DFT results

crystal & space group & theory & lowest optical phonon at the zone centre (negative if imaginary) [cm⁻¹] & mean electronic relative permittivity & long-wavelength refractive index (mean over directions) & birefringence (extraordinary less ordinary index) \\
\hline
RbAgBr2 & #129 & r2SCAN & 23.09 & 3.190 & 1.786 & -0.055 \\